Calculated properties

Within HSE06, SrNiH6 [R-3m] is found to have a lattice parameter a of 4.700 Å, a c-axis length of 11.80 Å, a calculated density of 3.362 g/cc and an average nearest-neighbor distance of 1.624 Å.
Ba3 Ga2 O6 [R-3c, No. 167] was studied in HSE06, where its computed band-gap energy equals 4.3 eV.
Within PBEsol, WFe2Ni [P4/mmm] (+1.6% biaxial strain in the (001) plane) is found to have a near-Fermi-level density of states (DOS, window half-width ≈ 0.2 eV) of 0.959 states/eV per atom, a mean magnitude of the group velocity on the Fermi surface of 2.330 10⁵ m/s, a spin polarization near the Fermi level of -27.47 %, a maximum local spin moment of 0.957 μ_B, a μ_orb of the most magnetic element of 0.033 μ_B and a ΔE vs. the undeformed cell of 5.820 meV atom⁻¹.
Within r2SCAN, Br1 Li6 O5 P1 [F-43m, No. 216] (+1% equibiaxial strain in (001)) is found to have a ΔE vs. the undeformed cell of 0.627 meV atom⁻¹ and a direction-averaged in-plane stress σ_ip (positive for tension) of 1.171 GPa.